Calculated properties

When unstrained BeO (P63mc) is measured, the electronic permittivity is 3 (optical dielectric constant). When unstrained BeO (hexagonal, P63mc) is measured, the refractive index is 1.72 (at 589 nm). DFT (LDA) predicts that bromellite (BeO) ((10-10)-plane biaxial strain: +1%) has a wavenumber of the lowest-lying optical phonon at the Brillouin zone centre (negative if imaginary) of 326.4 cm^-1, a mean high-frequency relative permittivity of 3.106 and a mean long-wavelength refractive index of 1.762.
DFT (PBEsol) gives ScRuCo2C (P4/mmm) a wavenumber of the lowest-lying optical phonon at the Brillouin zone centre (negative if imaginary) of 155.0 cm^-1.
r2SCAN+D3(BJ) predicts that Mo₃HfS₆Te₂ (P3m1) has a V/N of 20.5 A^3/atom.
GFN1-xTB (tight binding) predicts that cubic BAs (F-43m) (+1.6% uniaxial strain along [110], other dimensions held) has a wavenumber of the lowest-lying optical phonon at the Brillouin zone centre (negative if imaginary) of 679.8 cm^-1.
r2SCAN+rVV10 gives Zn2F3I (Cm) a V/N of 21.2 A^3/atom.
PET-OMAD-S (machine-learned potential) gives Ga₅PAs₂Sb₂ (R3m) a C44 of 30.13 GPa, a polycrystalline Poisson's ratio ν (Hill average) of 0.258, an empirical Vickers hardness estimate of 4.980 GPa, a polycrystalline longitudinal elastic wave velocity v_l of 4.380 km/s, an aggregate shear-wave velocity V_S of 2.503 km/s and an elastic Debye temperature θ_D of 285.6 K.
DFT (r2SCAN) gives Al₂BaSe₂Te₂ (Cccm) ([100] axis strained uniaxially by -2%) a strain energy of 2.655 meV/atom and a uniaxial tensile stress (negative in compression) of -1.276 GPa.
AM05 predicts that Al₂GaN₂As (P2₁) has a theoretical min. direct gap of 2.256 eV.
r2SCAN-L gives W₂V₃ (I4/mmm) a mean density of states in a window of roughly ±0.2 eV centred on E_F of 1.092 states/eV per atom.
DFT (r2SCAN) gives Ba₂Te₂SeS (P1) ((001)-plane biaxial strain: +2.4%) a strain energy of 5.584 meV/atom and an average in-plane stress (σ_xx + σ_yy)/2 (tensile > 0) of 0.986 GPa.
rev-vdW-DF2 predicts that SrGeNb₂O₈ (C2/m) ((001)-plane biaxial strain: -2%) has a V/N of 14.7 A^3/atom.
HISS gives Mo₅Zr (Cmmm) (remark: doubtful: the k-mesh, or the interpolation on it, may be too coarse) a mean density of states in a window of roughly ±0.2 eV centred on E_F of 0.370 states/eV per atom.
rVV10 predicts that beta-KrF₂ (P = 1.5 GPa) (remark: without LO-TO splitting) has an ω_max(Γ) of 502 cm^-1.
PET-MAD-S 1.6 (machine-learned potential) gives Ag2ZnSiSe2S2 (C2) an E_form of -0.55 eV atom⁻¹.
r2SCAN+D3(BJ) predicts that Ba2MgV2O8 (R-3m) has a V/N of 14.4 A^3/atom.
r2SCAN+D3(BJ)-ATM predicts that Hf₃S₃SeTe₂ (P31m) has a theoretical min. direct gap of 1.241 eV.
DFT (r2SCAN) gives BiAu₃Te₄ (C2/m) (lattice fixed to that of Ag₃BiTe₄) a mean density of states in a window of roughly ±0.2 eV centred on E_F of 0.319 states/eV per atom.
r2SCAN+rVV10 gives Fe5S4 (I4/m) a V/N of 14.9 A^3/atom.
PET-OMAD-S (machine-learned potential) predicts that NaKRbAs (P6₃mc) has a shear modulus (VRH average) of 10.09 GPa, a Young's modulus E in the Hill approximation of 24.77 GPa, a C11 of 33.37 GPa, a C12 of 12.87 GPa, a C13 of 5.46 GPa and a C33 of 25.27 GPa.
rMS-RPBEl gives SnPd₆Nb (P4/mmm) (remark: doubtful: it includes the strain energy of another functional's geometry) an E_form of -0.50 eV atom⁻¹.
PET-OMat-S (machine-learned potential) predicts that L12 PtNi3 (Pm-3m) (-1% biaxial strain in the (110) plane) has a strain energy of 2.774 meV/atom and an average in-plane stress (σ_xx + σ_yy)/2 (tensile > 0) of -3.667 GPa.
DFT (r2SCAN) predicts that TiRu2Al (R-3m) (on the lattice of MnRu2Al) has an average nearest-neighbor distance ⟨d_NN⟩ of 2.570 angstrom and an average of the 8 shortest interatomic distances from the Ti site of 2.575 angstrom.
PET-OMAD-S (machine-learned potential) gives Ca₂SrAs₂P (Amm2) a V/N of 26.2 A^3/atom.
M11-L gives AlZr₂ (I4/mcm) a mean density of states in a window of roughly ±0.2 eV centred on E_F of 1.060 states/eV per atom.